Calculated properties

Crystal	Space group	System	Functional	Remark	Result
Ti2NbAl	P4/mmm, No. 123	-	GGA-PBEsol	without LO-TO splitting	top zone-centre optical mode 300 cm-1
PbVS3	Cmc21	on the lattice of BaVS3	PBEsol+DMFT	-	maximum long-time d-shell magnetic moment in the paramagnetic phase 0.781 μ_B; largest instantaneous d-shell moment m_inst 1.839 μ_B; quasiparticle mass enhancement 2.052
CuGaAs2Se6	P-31c, No. 163	-	LDA	doubtful: it includes the strain energy of another functional's geometry	formation energy per atom 0.0 eV atom⁻¹
ZnHg2S3	Cc	-	Stillinger-Weber (force field)	-	G_Hill 22.50 GPa; Young's modulus (Voigt–Reuss–Hill average) 61.09 GPa; isotropic Poisson ratio (VRH) 0.357; polycrystalline longitudinal sound velocity 3.887 km/s; S-wave velocity of the polycrystalline material 1.832 km/s; ΘD (elastic) 215.1 K
C4H6N2Se2Ge	Pmmn, No. 59	-	r²SCAN+D3(BJ)	doubtful	electron band mass 1.14 m_e
YRu	P63/mmc, No. 194	-	PET-OMat-S (machine-learned potential)	without LO-TO splitting	top zone-centre optical mode 302 cm-1
RhCo3Ni2Cu6	I4/mmm, No. 139	-	MACE-MPA-0 (machine-learned potential)	without LO-TO splitting	top zone-centre optical mode 246 cm-1
Pb4CdS2Se3	R-3m, No. 166	lattice fixed to that of Pb4MgS2Se3	GGA-PBEsol	-	G_Hill 26.72 GPa; Young's modulus (Voigt–Reuss–Hill average) 70.20 GPa; elastic stiffness coefficient c11 95.82 GPa; elastic stiffness coefficient c12 43.66 GPa; elastic stiffness coefficient c13 49.83 GPa
BaAg2SiSe2Te2	Fmm2, No. 42	-	WC	doubtful: the gap is so narrow that the bands may be inverted	direction-averaged hole mass mh (harmonic mean) 0.389 m_e
CoAl2SeO8	Cmmm, No. 65	-	GGA-PBEsol	-	V/N 9 Å³/atom
Ag2CdSiSe4	I-42m, No. 121	-	PET-MAD-S 1.6 (machine-learned potential)	-	G_Hill 14.58 GPa; Young's modulus (Voigt–Reuss–Hill average) 39.99 GPa; elastic stiffness coefficient c11 62.98 GPa; elastic stiffness coefficient c12 46.17 GPa; elastic stiffness coefficient c13 44.70 GPa; elastic stiffness coefficient c33 69.31 GPa
In4Te2SeS	R3m	-	vdW-DF3-opt1	doubtful: the gap is so narrow that the bands may be crossed or inverted	calculated Eg^dir 0.035 eV
ordered Hf0.5Zr0.5Mo2O8	C2, No. 5	+0.5% isotropic strain within the (001) plane	r²SCAN	-	longest Hf–X distance (X = first-shell neighbor) 2.300 Å; out-of-plane strain ε⊥ for the (001) orientation -0.366 %
MnAlSi	P4/nmm, No. 129	-	PET-OMat-S (machine-learned potential)	-	formation energy per atom -0.3 eV atom⁻¹
AuNiP	P4/nmm	-	LDA	-	lowest zone-centre optic mode frequency (negative when imaginary) 54.64 cm-1
FeIr2Co	Pmmn	+2% biaxial strain in the (001) plane, other dimensions held	MS-B86bl	-	electronic density of states near the Fermi level (within about 0.2 eV) 0.927 states/eV per atom; spin polarization near the Fermi level 49.32 %; max. atomic spin moment ms 2.571 μ_B
NbMoS4	R3m, No. 160	pressurized to 1.5 GPa	rev-vdW-DF2	doubtful: the average over energy may be far from the value at the Fermi level itself, and can even change the other way	electronic density of states near the Fermi level (within about 0.2 eV) 0.442 states/eV per atom
CsFeF6	R-3m, No. 166	-	SevenNet-0 (machine-learned potential)	without LO-TO splitting	top zone-centre optical mode 526 cm-1
Ruddlesden-Popper dibarium stannate	I4/mmm, No. 139	-	TASK	-	electron band mass 0.45 m_e
Li2HgSnS2Te2	Fmm2	-	PBEsol+D3(BJ)	-	V/N 25 Å³/atom
hexagonal Fe3Ge	-	under uniaxial strain of +2.4% in the [0001] direction	PBEsol+DMFT	-	calculated band gap 0.0 eV
CaGe2S3	P-3m1, No. 164	-	HISS	-	lowest zone-centre optic mode frequency (negative when imaginary) -106.6 cm-1
Hf2Si5C7	R3m, No. 160	-	PET-OMat-S (machine-learned potential)	-	bulk modulus B0 176 GPa
ordered Mg1.5Hg0.5Ag	P4/mmm, No. 123	-	HSE	-	electronic density of states near the Fermi level (within about 0.2 eV) 0.258 states/eV per atom
Na2MgSnSSe3	Cm, No. 8	-	GGA-PBEsol	without LO-TO splitting	top zone-centre optical mode 323 cm-1
Nb4Ag3	P6/mmm	-	r²SCAN+D3(BJ)-ATM	-	electronic density of states near the Fermi level (within about 0.2 eV) 0.894 states/eV per atom
UAgSi	P63/mmc	-	r²SCAN	-	electronic density of states near the Fermi level (within about 0.2 eV) 0.788 states/eV per atom; spin polarization near the Fermi level 46.01 %; max. atomic spin moment ms 2.848 μ_B
Ru6Al2GaB6	C2/m, No. 12	lattice fixed to that of Fe6Al2GaB6	GGA-PBEsol	-	electronic density of states near the Fermi level (within about 0.4 eV) 0.495 states/eV per atom
Fe3Co	Immm, No. 71	+3% isotropic strain within the (010) plane	MEAM (force field)	-	V/N 12 Å³/atom
Na2CdGeS4	I-42m, No. 121	-	PET-MAD-S 1.6 (machine-learned potential)	-	G_Hill 9.27 GPa; Young's modulus (Voigt–Reuss–Hill average) 25.83 GPa; elastic stiffness coefficient c11 48.79 GPa; elastic stiffness coefficient c12 41.77 GPa; elastic stiffness coefficient c13 29.27 GPa; elastic stiffness coefficient c33 62.81 GPa
Ti2CrIr2CuGa2	P-4m2, No. 115	P-4m2 ordering, 67% unlike pairs	MACE-MPA-0 (machine-learned potential)	-	energy difference ΔE with respect to the P-4m2 arrangement having 100% dissimilar-atom pairs 93.33 meV per atom
ordered Hf1.5Ti0.5N	Amm2, No. 38	-	HSE	-	calculated band gap 0.0 eV